Computed values

tetragonal HfTi₂N₃ [P4/nmm], neutral V(N) (next to 1 Hf and 5 Ti), periodic cell with 48 atoms by r2SCAN -> N(E) within ~0.4 eV of E_F 0.400 states/eV per atom
orthorhombic Sc₃Cu₂Ga₃ [Cmcm], Sn(Ga) (10-fold site), substituted fraction x = 1/18 by r2SCAN -> N(E) within ~0.4 eV of E_F 0.557 states/eV per atom
WC-type niobium(III) nitride [P-6m2], Cd(Nb), substituted fraction x = 1/18 by LDA -> N(E) within ~0.4 eV of E_F 0.236 states/eV per atom
tetragonal Sr₂CoPdN [P4/mmm], Hf(Sr), substituted fraction x = 1/12 by HSE06 -> N(E) within ~0.4 eV of E_F 0.331 states/eV per atom
YRu2GeC [Cmcm], neutral Ru-on-Ge antisite, 30-atom cell by r2SCAN -> N(E) within ~0.4 eV of E_F 0.473 states/eV per atom
monoclinic HfZrSeTe₃ [Cm], As(Te) (site 2 of 3), substituted fraction x = 1/18 by r2SCAN+D3(BJ)-ATM -> N(E) within ~0.4 eV of E_F 0.171 states/eV per atom
Ta4Al3 [P6/mmm], Hf substituting for Ta (8-fold site), 1 in 16 by PBEsol -> N(E) within ~0.4 eV of E_F 0.737 states/eV per atom
orthorhombic Ta₅WMo₆ [Immm] by N12 -> N(E) within ~0.4 eV of E_F 0.646 states/eV per atom
monoclinic CaY₃Ni₈ [Cm], Zn(Ni) (site 3 of 4), substituted fraction x = 1/24 by r2SCAN -> N(E) within ~0.4 eV of E_F 0.693 states/eV per atom
trigonal Ba₃ScZr₂O₉ [P-3m1], Sr(Ba) (site 2 of 2), substituted fraction x = 1/6 by r2SCAN -> N(E) within ~0.4 eV of E_F 0.621 states/eV per atom
HfAlC2 [P4/mmm], neutral Hf vacancy, 32-atom cell by r2SCAN -> N(E) within ~0.4 eV of E_F 0.512 states/eV per atom
cubic Laves phase ytterbium dialuminide, Cd(Al), substituted fraction x = 1/16 by BEEF-vdW -> N(E) within ~0.4 eV of E_F 0.469 states/eV per atom
tetragonal BaLaBi [I4/mmm], neutral V(La), periodic cell with 30 atoms by r2SCAN -> N(E) within ~0.4 eV of E_F 0.975 states/eV per atom
rhombohedral FeGa [R-3m], Ru(Fe) (site 1 of 3), substituted fraction x = 1/13 by r2SCAN+rVV10 -> N(E) within ~0.4 eV of E_F 0.471 states/eV per atom, spin polarization near E_F -50.51 %, largest local magnetic moment (spin contribution) 2.837 μ_B
tetragonal Ti₂W₂Ru₆CoNi₅ [I-42m] by r2SCAN -> N(E) within ~0.4 eV of E_F 0.840 states/eV per atom, enthalpy of mixing ΔH_mix from the P-4m2 end members TiWRu₃Co₃ and TiWRu₃Ni₃ -0.220 meV/atom
tetragonal ZrAgIn₂ [P4/mmm], Ta(Zr), substituted fraction x = 1/8 by SOGGA -> N(E) within ~0.4 eV of E_F 0.389 states/eV per atom
HfNbCSn [P-3m1], neutral C vacancy (next to 6 Hf), 32-atom cell by HSE06 -> N(E) within ~0.4 eV of E_F 0.358 states/eV per atom
Zr2ZnSi [C2], Nb substituting for Zr (next to 3 Si and 4 Zn), 1 in 14 by r2SCAN -> N(E) within ~0.4 eV of E_F 0.582 states/eV per atom
PuH3 [P63/mmc], C substituting for H (9-fold site), 16.7% C by PBEsol+SOC (remark: not the ground state) -> N(E) within ~0.4 eV of E_F 1.017 states/eV per atom, net spin magnetization integrated over the cell 7.718 μ_B, largest local magnetic moment (spin contribution) 3.889 μ_B, maximum on-site orbital magnetic moment (absolute value) 2.314 μ_B
orthorhombic NbVW [Imma], neutral Vac(W), periodic cell with 36 atoms by HSEsol -> N(E) within ~0.4 eV of E_F 0.451 states/eV per atom
tetragonal Fe₂PtNi [I4/mmm], neutral V(Fe), periodic cell with 32 atoms by HISS -> N(E) within ~0.4 eV of E_F 0.282 states/eV per atom, spin polarization near E_F -40.29 %, largest local magnetic moment (spin contribution) 3.560 μ_B
Cu₂VS₄, P(S) in a sheet, substituted fraction x = 1/16 by r2SCAN -> N(E) within ~0.4 eV of E_F 0.342 states/eV per atom
monoclinic La₃Cu₂Al₃ [P2₁/m] by r2SCAN+SOC -> N(E) within ~0.4 eV of E_F 0.680 states/eV per atom
Ba4Ga2O [P21/m], Al substituting for Ga (7-fold site), 1 in 8 by r2SCAN+SOC -> N(E) within ~0.4 eV of E_F 0.711 states/eV per atom
Rh3Ti [Pmmn] by PBEsol -> N(E) within ~0.4 eV of E_F 1.000 states/eV per atom
hexagonal Zr₆Al₂P [P-62m], neutral Zrᵢ, periodic cell with 27 atoms by LDA -> N(E) within ~0.4 eV of E_F 0.918 states/eV per atom
Ti3In [Pm-3n], neutral Ti vacancy, 32-atom cell by HSE03 -> N(E) within ~0.4 eV of E_F 1.006 states/eV per atom
IrCuAl2 [Cmme], neutral Ir vacancy, 32-atom cell by PBEsol -> N(E) within ~0.4 eV of E_F 0.198 states/eV per atom
trigonal MnFe₂Co₂ [P3m1], Ga(Fe) (next to 9 Fe and 3 Mn), 25% Ga doping by r2SCAN -> N(E) within ~0.4 eV of E_F 0.818 states/eV per atom, spin polarization near E_F -61.70 %, net spin magnetization integrated over the cell 22.53 μ_B, largest local magnetic moment (spin contribution) 3.601 μ_B
trigonal Y₃NiCu₂Al₃ [P31m], neutral V(Al), periodic cell with 27 atoms by r2SCAN -> N(E) within ~0.4 eV of E_F 0.677 states/eV per atom
orthorhombic CaCu₂O₃ [Pmmn], Ta(Ca), substituted fraction x = 1/8 by r2SCAN -> N(E) within ~0.4 eV of E_F 0.333 states/eV per atom
PdNiGe [P4/nmm], neutral N interstitial, 24-atom cell by r2SCAN+rVV10 -> N(E) within ~0.4 eV of E_F 0.405 states/eV per atom